antifluorite Ca2Sn(311), 11.3 Å thick film
functional: HSE06
calculated electronic band gap: 0.0 eV
experimental value: bulk Ca2Sn (Pnma): band gap 0.9 eV (298 K)